DFT results

compound; symmetry; method; remark; mixing energy relative to Be2SnSiAs4 and Be2SnSiSb4 in the I-4 structure [meV/atom]
As2 Be2 Sb2 Si1 Sn1; P1; LDA; doubtful: it includes the strain energy of another functional's geometry; 14.24
Be2SnSiSb3As; P1; LDA; doubtful: it includes the strain energy of another functional's geometry; 13.54